[r²SCAN+SOC] (100) Y2Pt2Sn surface in P4/mbm, 3.8 Å film: work function φ = 3.26 eV
[r²SCAN+SOC] (100) ZrRuAl surface in Cmcm, 8.2 Å film: work function φ = 4.32 eV
[GGA-PBEsol] (001) TiPt2Zn2 surface in C2/m, 13.3 Å film: work function φ = 4.67 eV
[GGA-PBEsol] (11-20) YGa3Al2 surface in P-3m1, 9.0 Å film: work function φ = 4.03 eV
[GGA-PBEsol] (110) MnFe2PdNi2 surface in P4/mmm, 5.5 Å film: work function φ = 4.64 eV
[HISS] LaPtGa2, (001)-oriented film, about 9 Å thick (on the ordered crystal's own axes): work function φ = 3.99 eV
[r²SCAN+rVV10] (110) TaRuFeAl surface in F-43m, 4.2 Å film: work function φ = 4.61 eV
[HSE] Sc4RhCu2Ga in R-3m, (10-10) surface, 5.3 Å film: work function φ = 3.34 eV
[HSE] Zr2Ta2Rh in I4/mmm, (110) surface, 9.4 Å film: work function φ = 4.26 eV
[r²SCAN+D3(BJ)-ATM] TiVRhGa in F-43m, (110) surface, 8.6 Å film: work function φ = 4.43 eV
[HSE] (110) ZrNiB4 surface in Cmmm, 11.2 Å film: work function φ = 5.35 eV
[MS-PBEl] WCr, (001)-oriented film, about 12 Å thick, with Mo for the outermost W: work function φ = 3.86 eV
[HISS] HfZrMo, (100)-oriented film, about 8 Å thick: work function φ = 3.19 eV
[r²SCAN+SOC] (101) TaCu5 surface in P4/mmm, 7.8 Å film: work function φ = 4.50 eV
[rev-vdW-DF2] PdSe, (11-20)-oriented film, about 11 Å thick: work function φ = 5.37 eV
[HSE] (010) ZrTe2 surface in C2/m, 5.8 Å film (remark: doubtful: this k-mesh is coarse for a metal): work function φ = 4.56 eV
[HSE] (100) SrSnS2F surface in P4/nmm, 5.8 Å film: work function φ = 5.11 eV
[GGA-PBEsol] (001) SrN surface in C2/m, 19.9 Å film: work function φ = 1.74 eV
[HISS] Ta3WMo2 in P4/mmm, (110) surface, 9.0 Å film: work function φ = 4.93 eV
[r²SCAN] SrInP, (100)-oriented film, about 7 Å thick (on the ordered crystal's own axes): work function φ = 3.73 eV
[HSE] (110) HfAuIn surface in I4/mmm, 9.5 Å film: work function φ = 4.44 eV
[r²SCAN] (11-20) Ni2CuAl4 surface in R-3m, 8.1 Å film: work function φ = 4.65 eV
[HSE12s] (111) WO2 surface in Fm-3m, 14.1 Å film: work function φ = 3.56 eV [experimental value: WO2 (P21/c): work function 4.95 eV]
[MS-B86bl] (10-10) ZrAu2Al surface in P63/mmc, 7.6 Å film: work function φ = 4.11 eV
[HSE] Mg3Rh2NiIn3 in P-62m, (10-10) surface, 19.6 Å film: work function φ = 4.11 eV
[HSE] (110) Nb5Mo4Al surface in P4/mmm, 4.6 Å film: work function φ = 4.51 eV
[BEEF-vdW] (10-10) La3PdSn3Ge2 surface in P-62m, 6.6 Å film: work function φ = 2.78 eV
[DFT-LDA] (10-10) Sc3IrRh2Sn3 surface in P-62m, 19.2 Å film: work function φ = 3.87 eV
[GGA-PBEsol] (11-20) NaCrSe2 surface in R3m, 9.3 Å film: work function φ = 4.09 eV
[r²SCAN] Te2As2Se, Sc substituting for Te in a sheet, 1 in 24 (remark: doubtful): work function φ = 4.92 eV
[r²SCAN+rVV10] (100) La2Ni2Sn surface in P4/mbm, 11.2 Å film: work function φ = 2.47 eV
[v2-sregTM] LaBi3, (100) film, about 9 Å thick ({110} on the underlying tetragonal axes): work function φ = 3.64 eV